Within DD-r²SCANH with spin-orbit coupling, PbHfN2 (space group P4/nmm, no. 129) is found to have a DD-r²SCANH Eg(min. direct) − Eg(fundamental) of 0.01 eV.
Within DD-r²SCANH with spin-orbit coupling, Cs2RbCl3 (space group Immm) is found to have a DD-r²SCANH Eg(min. direct) − Eg(fundamental) of 0.05 eV.
alpha-PbF2 (space group Pnma) was studied in DD-r²SCANH with spin-orbit coupling, where its DD-r²SCANH Eg(min. direct) − Eg(fundamental) equals 0.27 eV.
RbGeO(PO4) (space group Pna21, no. 33) was studied in DD-r²SCANH with spin-orbit coupling, where its DD-r²SCANH Eg(min. direct) − Eg(fundamental) equals 0.00 eV.
Within DD-r²SCANH with spin-orbit coupling, ordered BSe0.2S0.8 (space group C2/m, no. 12) is found to have a DD-r²SCANH Eg(min. direct) − Eg(fundamental) of 0.04 eV.
Within DD-r²SCANH with spin-orbit coupling, CsTaS3 (space group P63mc, no. 186) is found to have a DD-r²SCANH Eg(min. direct) − Eg(fundamental) of 0.00 eV.
Within DD-r²SCANH with spin-orbit coupling, celestine (SrSO4) (space group Pnma) is found to have a DD-r²SCANH Eg(min. direct) − Eg(fundamental) of 0.07 eV.
Within DD-r²SCANH with spin-orbit coupling, BaYCuSe3 (space group Cmcm, no. 63) is found to have a DD-r²SCANH Eg(min. direct) − Eg(fundamental) of 0.28 eV.
NaTl2Cl3 (space group I4/mmm, no. 139) was studied in DD-r²SCANH with spin-orbit coupling, where its DD-r²SCANH Eg(min. direct) − Eg(fundamental) equals 0.00 eV.
Within DD-r²SCANH with spin-orbit coupling, BiHgS2Br (space group C2/m, no. 12) is found to have a DD-r²SCANH Eg(min. direct) − Eg(fundamental) of 0.02 eV.
Within DD-r²SCANH with spin-orbit coupling, SrCu2S2 (space group C2/m, no. 12) is found to have a DD-r²SCANH Eg(min. direct) − Eg(fundamental) of 0.41 eV.
tin monoxide (space group P63cm, no. 185) was studied in DD-r²SCANH with spin-orbit coupling, where its DD-r²SCANH Eg(min. direct) − Eg(fundamental) equals 0.92 eV.